Computed values

monoclinic TiHf2Se3Te3 (Cm) by r2SCAN+rVV10 -> formation enthalpy -1.20 eV per atom
Pd7Ge (Fm-3m) by r2SCAN -> electronic density of states near the Fermi level (within about 0.2 eV) 1.234 states/eV per atom
cubic Ni3ZnS4 (P-43m) by PBEsol+DMFT -> largest long-lived d-shell local moment in the paramagnetic state 0.186 μB, largest instantaneous d-shell magnetic moment 1.095 μB, quasiparticle mass renormalization 1.435
fct iron platinum, at 8 GPa by WC (remark: doubtful: differences from other cells or methods may come from unequal k-meshes, smearings or other settings) -> magnetocrystalline anisotropy energy (positive for an easy axis) 1.513 meV per atom, Ku 18.45 MJ/m³ [experimental value: FePt (L1_0, P4/mmm) at ambient pressure: magnetic anisotropy constant 7 MJ/m³ (uniaxial)]
orthorhombic CrMg2CaSe4 (Fmmm) by MACE-MPA-0 (machine-learned potential) (remark: not the ground state) -> mean atomic volume 21.8 Å^3/atom
CsCl-type ScAs (Pm-3m) by HSE06 -> electronic density of states near the Fermi level (within about 0.2 eV) 0.329 states/eV per atom
cubic Mo15Ta (Pm-3m) by PBEsol (remark: doubtful) -> c44 107.7 GPa
hexagonal SnAs2O7 (P6_3/m) by r2SCAN -> hole effective mass (harmonic mean over directions) 2.519 m0